r²SCAN+rVV10 with HSE06 band edges gives tetragonal YSi₂(001) on an orthorhombic CaSnO₃(010) substrate (remark: this method failed a lab check: a barrier's change between two metals on one substrate) an electron Schottky barrier of -0.0681 eV and a hole Schottky barrier of 4.28 eV.

r²SCAN+rVV10 with HSE06 band edges gives fluorite-type PtIn₂(111) on a hexagonal BeO(10-10) substrate (remark: this method failed a lab check: a barrier's change between two metals on one substrate) an electron Schottky barrier of 4.87 eV and a hole Schottky barrier of 4.72 eV.

r²SCAN+rVV10 with HSE06 band edges gives Fm-3m PrH2(111) on P4/nmm PrSF(001) (remark: this method failed a lab check: a barrier's change between two metals on one substrate; 4f levels left out) an electron Schottky barrier of -0.374 eV and a hole Schottky barrier of 2.45 eV.

r²SCAN+rVV10 with HSE06 band edges gives body-centered cubic Na(110) on a bixbyite Dy₂O₃(110) substrate (remark: this method failed a lab check: a barrier's change between two metals on one substrate; 4f levels left out) an electron Schottky barrier of 1.16 eV and a hole Schottky barrier of 4.33 eV.

r²SCAN+rVV10 with HSE06 band edges gives the Mo(110)/anatase-type TiO₂(101) interface an electron Schottky barrier of 0.105 eV.

r²SCAN+rVV10 with HSE06 band edges predicts that P63/mmc C(0001) on Pnma YF3(010) (remark: this method failed a lab check: a barrier's change between two metals on one substrate) has an electron Schottky barrier of 3.66 eV and a hole Schottky barrier of 6.66 eV.

r²SCAN+rVV10 with HSE06 band edges predicts that Pm-3n Nb3Ge(111) on Fm-3m ZrO2(111) (remark: this method failed a lab check: a barrier's change between two metals on one substrate) has an electron Schottky barrier of 0.926 eV and a hole Schottky barrier of 4.07 eV.

r²SCAN+rVV10 with HSE06 band edges predicts that orthorhombic Ni₂Si(001) on a rhombohedral YOF(0001) substrate, coincidence cell 2 (remark: this method failed a lab check: a barrier's change between two metals on one substrate) has an electron Schottky barrier of 2.92 eV and a hole Schottky barrier of 3.74 eV.

r²SCAN+rVV10 with HSE06 band edges gives hexagonal Nb₄AlC₃(0001) on a cubic CuI(111)A substrate (remark: this method failed a lab check: a barrier's change between two metals on one substrate) an electron Schottky barrier of 1.02 eV and a hole Schottky barrier of 1.54 eV.

r²SCAN+rVV10 with HSE06 band edges predicts that B2 NdZn(100) on an orthorhombic ScAlN₂(010) [wurtzite (10-10)] substrate (remark: this method failed a lab check: a barrier's change between two metals on one substrate; 4f levels left out) has an electron Schottky barrier of 1.93 eV and a hole Schottky barrier of 2.28 eV.

r²SCAN+rVV10 with HSE06 band edges predicts that cubic Ir(110) on a pyrochlore-type La₂Zr₂O₇(110) substrate (remark: this method failed a lab check: a barrier's change between two metals on one substrate) has an electron Schottky barrier of 2.40 eV and a hole Schottky barrier of 3.15 eV.

r²SCAN+rVV10 with HSE06 band edges predicts that monolayer α-In₂Se₃ (octahedral In down) in contact with Al(100) (remark: the sheet didn't stay whole; this method failed a lab check: a barrier's change between two contacts, against spectra) has an electron Schottky barrier of 0.271 eV and a hole Schottky barrier of 1.27 eV.

r²SCAN with hybrid band edges gives the Al₀.₆Mg₀.₄O₁.₃/GaN insulator-semiconductor interface (remark: a learned potential made the glass; this method failed a lab check: barrier for electrons) an electron barrier height of 1.78 eV.

r²SCAN+rVV10 with HSE06 band edges predicts that cubic YSe(100) on a rhombohedral RbTmO₂(0001) substrate (remark: this method failed a lab check: a barrier's change between two metals on one substrate; 4f levels left out) has an electron Schottky barrier of 4.36 eV and a hole Schottky barrier of 0.756 eV.

r²SCAN+rVV10 with HSE06 band edges predicts that 3C-Ag(100) on a β-BeO₂H₂(001) substrate (remark: this method failed a lab check: a barrier's change between two metals on one substrate) has an electron Schottky barrier of 2.50 eV and a hole Schottky barrier of 5.11 eV.

r²SCAN+rVV10 with HSE06 band edges predicts that P63/mmc Zn(0001) on R-3m KLaTe2(10-14), fit 2 (remark: this method failed a lab check: a barrier's change between two metals on one substrate) has an electron Schottky barrier of 0.845 eV and a hole Schottky barrier of 1.11 eV.

r²SCAN+rVV10 with HSE06 band edges gives Cmcm YGe(111) on Pmn21 Te2SO7(010) (remark: this method failed a lab check: a barrier's change between two metals on one substrate) an electron Schottky barrier of 2.41 eV and a hole Schottky barrier of 2.42 eV.

r²SCAN+rVV10 with HSE06 band edges predicts that monolayer SnSe2 on TaSe2 (remark: this method failed a lab check: a barrier's change between two contacts, against spectra) has an electron Schottky barrier of 0.508 eV and a hole Schottky barrier of 0.927 eV.

r²SCAN+rVV10 with HSE06 band edges predicts that cubic LuPd(111) on a rhombohedral MgPSe₃(0001) substrate (remark: this method failed a lab check: a barrier's change between two metals on one substrate) has an electron Schottky barrier of 0.901 eV and a hole Schottky barrier of 2.10 eV.

r²SCAN with hybrid band edges predicts that the Al₀.₅Zr₀.₅O₁.₀₇N₀.₄₆/GaN insulator-semiconductor interface (remark: a learned potential made the glass; this method failed a lab check: barrier for electrons) has an electron barrier height of 1.13 eV.

r²SCAN+rVV10 with HSE06 band edges gives monolayer SnO in contact with ZrSiS (remark: this method failed a lab check: a barrier's change between two contacts, against spectra) an electron Schottky barrier of 2.53 eV and a hole Schottky barrier of 1.46 eV.

r²SCAN+rVV10 with HSE06 band edges gives cubic LaCd(100) on a tetragonal WO₃(001) substrate (remark: this method failed a lab check: a barrier's change between two metals on one substrate) an electron Schottky barrier of -0.984 eV and a hole Schottky barrier of 2.65 eV.

r²SCAN+rVV10 with HSE06 band edges gives the Ir(001)/BaF₂(111) interface an electron Schottky barrier of 4.26 eV.

r²SCAN with HSE06 band edges predicts that the Os/AlP(001) interface (remark: this method failed a lab check: a barrier's change between two contacts on one III–V crystal; this method failed a lab check: a barrier's change between two nitrides or other such compounds on Si or Ge) has an electron Schottky barrier of 0.590 eV and a hole Schottky barrier of 1.67 eV.